Calculated properties

- substitutional Si (Ni site) at the (111) twin boundary of NiSi in the MnP structure, 0.88 at/nm² of solute: RPBE (remark: not checked against measurements) energy of segregation from the same kind of site in bulk NiSi to the most stable site (negative if bound) -1.17 eV